Simulation summary

At the rev-vdW-DF2 level, Zr$_4$Mg$_3$ (0001) (space group P6$_3$/m) (12.4 Å thick) shows a work function of 4.16 eV. At the HSE level, Al$_2$Ru$_3$Mo (110) (space group P4/mmm) (4.2 Å thick) (remark: doubtful: it includes the strain energy of another functional's geometry) shows a surface energy of 2.66 J/m².